Calculated properties

According to r2SCAN meta-GGA, the B–Be complex (B_Ga–Be_i) in hexagonal GaN (charge 0, C1 but nearly Cs symmetry, local vibrational mode: the 3rd highest of 13) has a change in harmonic wavenumber when the defect's boron-11 atom is replaced by boron-10 of 1.2 cm⁻¹ and a harmonic wavenumber shift Δν for ¹⁵N-for-¹⁴N substitution at one nitrogen atom 1.43 Å from the defect's boron of -6.5 cm⁻¹.